At the r2SCAN level, a (11-20) film of Co2Ni7 (about 8 Å thick ({211} on the underlying cubic axes), with Fe for the outermost Ni) shows a work function φ of 4.22 eV.
At the PBEsol level, the (110) surface of Ti3Cu in P4/mmm (8.1 Å film) shows a work function φ of 4.04 eV.
At the r2SCAN level, a (111)-oriented surface of Sc6Ga2N in Fm-3m, cubic (15.0 Å thick layer) shows a work function φ of 3.83 eV.
At the v2-sregTM level, a thin film exposing the (010) face of MoPt5 (~12 Å thick) shows a work function φ of 5.23 eV.
At the r2SCAN level, a (110)-oriented surface of TiMoSi4 in C2/m, monoclinic (10.1 Å thick layer) shows a work function φ of 4.01 eV.
At the r2SCAN+SOC level, a (11-20)-oriented surface of SrCuGe in P63/mmc, hexagonal (8.3 Å thick layer) shows a work function φ of 3.50 eV.
According to PBEsol, a (100)-oriented surface of TaNbIn in I4mm, tetragonal (8.7 Å thick layer) has a work function φ of 3.85 eV.
According to LDA, a (110)-oriented surface of NiCuZnAl in F-43m, cubic (6.1 Å thick layer) has a work function φ of 4.80 eV.
At the PBEsol level, a (010)-oriented surface of TiNbAl6 in C2/m, monoclinic (5.7 Å thick layer) shows a work function φ of 4.42 eV.
According to r2SCAN, a (001)-oriented surface of NbAu2 in Cmcm, orthorhombic (4.8 Å thick layer) has a work function φ of 4.66 eV.
At the PBEsol level, a (001)-oriented surface of NbMn4P2 in P42/mnm, tetragonal (7.2 Å thick layer) shows a work function φ of 4.56 eV.
At the r2SCAN level, the (110) surface of ZrCu2Ga in Fm-3m (8.7 Å film) shows a work function φ of 4.51 eV.
At the HSE06 level, a (100)-oriented surface of Zr2Zn3 in Fdd2, orthorhombic (9.3 Å thick layer) shows a work function φ of 3.70 eV.
At the r2SCAN level, a (110)-oriented surface of Au3Sn2Sb2 in C2/m, monoclinic (12.1 Å thick layer) shows a work function φ of 4.53 eV.
According to vdW-DF3-opt1, the (11-20) surface of In3Te2 in R-3m (4.3 Å film) has a work function φ of 4.92 eV.
According to r2SCAN, a thin film exposing the (0001) face of BaMo3Te3 (~11 Å thick) has a work function φ of 3.25 eV.
According to LDA, a thin film exposing the (100) face of BaAu2InSn (thickness ~9 Å, Pt replacing the outermost Au atoms) has a work function φ of 3.48 eV.
At the PBEsol level, the (110) surface of PdZn5 in Amm2 (7.0 Å film) shows a work function φ of 4.59 eV.
According to PBEsol, a (0001)-oriented surface of MnNi3 in P63/mmc, hexagonal (8.1 Å thick layer) has a work function φ of 5.00 eV.
At the r2SCAN+SOC level, a (100)-oriented surface of SrCaSi4 in I-4m2, tetragonal (4.3 Å thick layer) shows a work function φ of 3.19 eV.
At the PBEsol level, the (001) surface of Ca6Zn5Sn in Immm (7.7 Å film) shows a work function φ of 3.17 eV.
According to MGGAC, a thin film exposing the (001) face of RhPt2Bi4 (≈12-Å-thick layer with the outermost Bi substituted by Sb, indices in the ordered crystal's lattice basis) has a work function φ of 4.87 eV.
According to HISS, a two-dimensional structure of W2N3 has a work function φ of 7.80 eV.
At the r2SCAN+D3(BJ)-ATM level, a (001)-oriented surface of Zr3Zn4In2 in C2/m, monoclinic (14.7 Å thick layer) shows a work function φ of 4.15 eV.
According to r2SCAN, a (100)-oriented surface of Pt2Au2Cu3 in P-1, triclinic (8.1 Å thick layer) has a work function φ of 4.99 eV.
According to r2SCAN, the Fe_Mn defect in a sheet of MnS2 (dopant: Fe, 14.3%) has a work function φ of 6.00 eV.
According to PBEsol, a (100)-oriented surface of PdZrSb2 in P4/nmm, tetragonal (4.2 Å thick layer) has a work function φ of 4.12 eV.
According to r2SCAN, a (100)-oriented surface of NiHfAs2 in P4/nmm, tetragonal (7.6 Å thick layer) has a work function φ of 4.64 eV.
According to PBEsol, a (110)-oriented surface of MgHf2Zr in P4mm, tetragonal (4.4 Å thick layer) has a work function φ of 3.75 eV.
According to PBEsol, a (10-10)-oriented surface of CuSe2 in P63/mmc, hexagonal (9.8 Å thick layer) has a work function φ of 5.08 eV.
According to HSE06, a (101)-oriented surface of Ti5Rh4Pd in P4/mmm, tetragonal (11.5 Å thick layer) has a work function φ of 3.69 eV.
At the r2SCAN+rVV10 level, a (11-20)-oriented surface of Nb4NiInC2 in P-6m2, hexagonal (6.2 Å thick layer) shows a work function φ of 3.62 eV.